DFT (r2SCAN) run on La2YCuS5 (#62) finished: average Bader charge of La = 1.92 e, average Bader charge of Y = 2.02 e, average Bader charge of Cu = 0.48 e, average Bader charge of S = -1.27 e
DFT (r2SCAN) run on W2C (Pbcn) finished: ε″ (interband, 3 eV) = 20, ε″ (interband, 5 eV) = 13
r²SCAN+rVV10 run on Ta4Pd3Te16 (C2/m) finished: ε′(633 nm) = 2.7, absorptive part ε2 of the complex permittivity for 633 nm light = 15
r²SCAN+rVV10 run on Tl2SnGeI6 (#99), 119Sn Mössbauer spectroscopy finished: Sn IS vs. CaSnO3 or SnO2 = 3.74 mm/s, quadrupolar splitting for Sn = 0.28 mm/s, principal component of the electric field gradient at the tin site = -3.34 ×10²¹ V/m², ηQ(Sn) = 0.00